First-principles data

LaRuNiP$_2$ (I$\bar{4}$m2, no. 119) | MACE-MPA-0 (machine-learned potential) (remark: without LO-TO splitting) | highest phonon wavenumber at q = 0 (without LO–TO splitting) 312 cm^-1
MnRuPdAl (F$\bar{4}$3m, no. 216) | DFT (PBEsol) (remark: not the ground state) | Debye temperature (elastic) 461.3 K
InBiCl$_6$ (P312, no. 149) | PET-MAD-S 1.6+D3(BJ) (machine-learned potential) | lowest zone-centre optic mode frequency (negative when imaginary) 22.94 cm^-1
Pt$_8$AgAu (P2/m, no. 10) | DFT (PBEsol) | E$_{form}$ 0.00 eV per atom
In6NP4As (R3), +2% biaxial strain in the (0001) plane | r2SCAN meta-GGA | elastic strain energy 8.780 meV/atom | mean in-plane stress (negative in compression) 2.804 GPa
ordered Sn$_{0.5}$Ge$_{0.5}$ (F$\bar{4}$3m, no. 216), biaxially strained by -2.25% in the (110) plane, cell otherwise fixed | PET-MAD-S 1.6 (machine-learned potential) | elastic strain energy 11.07 meV/atom | mean in-plane stress (negative in compression) -2.829 GPa
Hf$_4$TaW$_3$Si$_4$ (I$\bar{4}$2m, no. 121), biaxially strained by -1.5% in the (001) plane | DFT (PBEsol) (remark: without LO-TO splitting) | highest phonon wavenumber at q = 0 (without LO–TO splitting) 383 cm^-1
Heusler LuCu2In (Fm-3m) | r2SCAN meta-GGA | E$_{form}$ -0.35 eV per atom